Calculated properties

Task: estimate the HSE03 result for a neutral Y-on-Sc antisite in YScZn6 (P4/mmm) (32-atom cell).
Answer: density of electronic states g(E) within roughly 0.4 eV on either side of the Fermi level 0.260 states/eV per atom

Q: What does HISS give for NNi$_{6}$Zn$_{2}$ (P4/mmm, #123)?
A: The density of electronic states g(E) within roughly 0.4 eV on either side of the Fermi level is 0.371 states/eV per atom.

Task: estimate the PBEsol result for AlHf$_{2}$Ni$_{5}$Pt$_{8}$ (Cm, #8) (middle pair).
Answer: density of electronic states g(E) within roughly 0.4 eV on either side of the Fermi level 1.004 states/eV per atom, spin polarization near E$_{F}$ -11.72 %, net spin magnetic moment per cell 1.729 Bohr magnetons and maximum spin magnetic moment on a single atom 0.331 Bohr magnetons

Q: What does PBEsol give for antimony on the silicon site (Sb$_{Si}$) in Ge$_{2}$SiTi$_{6}$ (P31m, #157) (substituted fraction x = 1/6)?
A: The density of electronic states g(E) within roughly 0.4 eV on either side of the Fermi level is 0.706 states/eV per atom.

Task: estimate the r²SCAN result for Au$_{3}$SbSn$_{2}$ (C2/c, #15).
Answer: density of electronic states g(E) within roughly 0.4 eV on either side of the Fermi level 0.371 states/eV per atom

Q: What does HSE06 give for a neutral Mo vacancy in Mo2Si3C5 (Cm) (30-atom cell) (remark: doubtful: the average over energy may be far from the value at the Fermi level itself, and can even change the other way)?
A: The density of electronic states g(E) within roughly 0.4 eV on either side of the Fermi level is 0.243 states/eV per atom.

Q: What does r²SCAN give for In substituting for Al (site 1 of 6) in RhCu3Al6 (P3m1) (1 in 18)?
A: The density of electronic states g(E) within roughly 0.4 eV on either side of the Fermi level is 0.180 states/eV per atom.

Task: estimate the r²SCAN result for a neutral yttrium monovacancy (V$_{Y}$) (16-fold site) in Fe$_{7}$Si$_{2}$Y$_{3}$ (C2/m, #12) (36 atoms per supercell).
Answer: density of electronic states g(E) within roughly 0.4 eV on either side of the Fermi level 0.668 states/eV per atom, spin polarization near E$_{F}$ -39.08 %, net spin magnetic moment per cell 42.45 Bohr magnetons and maximum spin magnetic moment on a single atom 2.755 Bohr magnetons

Q: What does HSE06 give for nitrogen on the carbon site (N$_{C}$) (site 1 of 2) in BiC$_{3}$Ti$_{4}$ (P6$_{3}$/mmc, #194) (doped with 16.7% nitrogen)?
A: The density of electronic states g(E) within roughly 0.4 eV on either side of the Fermi level is 0.380 states/eV per atom.

Q: What does HSE06 give for As substituting for Ge in YZrGe (I4/mmm) (1 in 10)?
A: The density of electronic states g(E) within roughly 0.4 eV on either side of the Fermi level is 0.839 states/eV per atom.

Q: What does HSE06+D3(BJ) give for bromine on the sulfur site (Br$_{S}$) in HfSSe$_{3}$Ta (P3m1, #156) (substituted fraction x = 1/4) (remark: doubtful: the average over energy may be far from the value at the Fermi level itself, and can even change the other way)?
A: The density of electronic states g(E) within roughly 0.4 eV on either side of the Fermi level is 0.246 states/eV per atom.

Q: What does LDA give for boron on the carbon site (B$_{C}$) in CTe$_{2}$Y$_{4}$ (P$\bar{1}$, #2) (substituted fraction x = 1/5)?
A: The density of electronic states g(E) within roughly 0.4 eV on either side of the Fermi level is 0.716 states/eV per atom.

Task: estimate the HSEsol result for Ge substituting for Sb in Nb2CSb (R-3m) (1 in 13).
Answer: density of electronic states g(E) within roughly 0.4 eV on either side of the Fermi level 0.503 states/eV per atom

Task: estimate the HISS result for a substitutional Na impurity at the Sc site in CrB-type ScSi (Cmcm, orthorhombic) (sublattice concentration 1/14).
Answer: density of electronic states g(E) within roughly 0.4 eV on either side of the Fermi level 0.356 states/eV per atom

Q: What does PBEsol give for neutral antisite tin on the palladium sublattice (Sn$_{Pd}$) (site 1 of 4) in AuPd$_{9}$Sn$_{2}$ (P4/mmm, #123) (24 atoms per supercell)?
A: The density of electronic states g(E) within roughly 0.4 eV on either side of the Fermi level is 0.571 states/eV per atom.

Q: What does r²SCAN give for a neutral Pd vacancy (site 2 of 4) in Zr2FePd9 (P4/mmm) (24-atom cell)?
A: The density of electronic states g(E) within roughly 0.4 eV on either side of the Fermi level is 0.337 states/eV per atom, the spin polarization near E$_{F}$ is -24.98 %, the net spin magnetic moment per cell is 8.746 Bohr magnetons and the maximum spin magnetic moment on a single atom is 3.676 Bohr magnetons.

Q: What does r²SCAN give for Fe3Ir (R-3m)?
A: The density of electronic states g(E) within roughly 0.4 eV on either side of the Fermi level is 0.473 states/eV per atom, the spin polarization near E$_{F}$ is -24.38 % and the maximum spin magnetic moment on a single atom is 3.004 Bohr magnetons.

Q: What does PBEsol give for SrFeGa4 (Pmma)?
A: The density of electronic states g(E) within roughly 0.4 eV on either side of the Fermi level is 0.626 states/eV per atom, the spin polarization near E$_{F}$ is -20.13 % and the maximum spin magnetic moment on a single atom is 0.544 Bohr magnetons.

Task: estimate the rMS-RPBEl result for AlAu$_{2}$BaGa (Cmme, #67).
Answer: density of electronic states g(E) within roughly 0.4 eV on either side of the Fermi level 0.531 states/eV per atom

Q: What does PBEsol give for barium on the strontium site (Ba$_{Sr}$) (site 1 of 2) in CuSr$_{2}$ (Pnma, #62) (substituted fraction x = 1/16)?
A: The density of electronic states g(E) within roughly 0.4 eV on either side of the Fermi level is 0.867 states/eV per atom.

Task: estimate the MS-B86bl result for A15 GaNb$_{3}$.
Answer: density of electronic states g(E) within roughly 0.4 eV on either side of the Fermi level 1.232 states/eV per atom

Q: What does MN15-L give for lead on the zirconium site (Pb$_{Zr}$) (next to 6 C) in C$_{3}$In$_{2}$N$_{3}$Zr$_{8}$ (P$\bar{3}$m1, #164) (substituted fraction x = 1/24)?
A: The density of electronic states g(E) within roughly 0.4 eV on either side of the Fermi level is 0.309 states/eV per atom.

Task: estimate the HSE06 result for copper on the niobium site (Cu$_{Nb}$) in cubic Nb$_{3}$Sn (substituted fraction x = 1/24).
Answer: density of electronic states g(E) within roughly 0.4 eV on either side of the Fermi level 0.717 states/eV per atom

Task: estimate the rev-vdW-DF2 result for a neutral nickel monovacancy (V$_{Ni}$) (next to 4 Fe, 4 Ni and 4 Pt) in Fe$_{2}$Ni$_{3}$PdPt$_{2}$ (P4mm, #99) (32 atoms per supercell).
Answer: density of electronic states g(E) within roughly 0.4 eV on either side of the Fermi level 1.022 states/eV per atom, spin polarization near E$_{F}$ -55.14 %, net spin magnetic moment per cell 35.11 Bohr magnetons and maximum spin magnetic moment on a single atom 3.036 Bohr magnetons

Task: estimate the HSE12s+SOC result for CoNb (Pmma, #51) (remark: doubtful: the cells may be in different spin or electronic states, so their differences needn't come from the stated change).
Answer: density of electronic states g(E) within roughly 0.4 eV on either side of the Fermi level 0.652 states/eV per atom

Task: estimate the PBEsol result for Bi$_{6}$CaLa (P4/mmm, #123).
Answer: density of electronic states g(E) within roughly 0.4 eV on either side of the Fermi level 0.568 states/eV per atom

Q: What does HISS give for Ca2MgCu3As4 (C222)?
A: The density of electronic states g(E) within roughly 0.4 eV on either side of the Fermi level is 0.074 states/eV per atom.

Q: What does HSE06 give for a neutral Nb-on-Sb antisite in Nb5GaSb2 (C2/c) (32-atom cell)?
A: The density of electronic states g(E) within roughly 0.4 eV on either side of the Fermi level is 0.469 states/eV per atom.

Task: estimate the HSEsol result for Cu substituting for Pt in A15 Nb3Pt (Pm-3n) (1 in 8).
Answer: density of electronic states g(E) within roughly 0.4 eV on either side of the Fermi level 0.777 states/eV per atom

Q: What does LDA give for a neutral Ga-on-S antisite defect (site 1 of 2) in AsGaS2Y4 (No. 10) (32-atom cell)?
A: The density of electronic states g(E) within roughly 0.4 eV on either side of the Fermi level is 0.432 states/eV per atom.

Q: What does HSE12s give for AlCr$_{4}$V (F$\bar{4}$3m, #216)?
A: The density of electronic states g(E) within roughly 0.4 eV on either side of the Fermi level is 0.372 states/eV per atom.

Task: estimate the r²SCAN result for neutral antisite arsenic on the phosphorus sublattice (As$_{P}$) (site 6 of 6) in ordered Ta$_{0.25}$Nb$_{0.75}$As$_{0.25}$P$_{0.75}$ (Cm, #8) (32 atoms per supercell).
Answer: density of electronic states g(E) within roughly 0.4 eV on either side of the Fermi level 0.209 states/eV per atom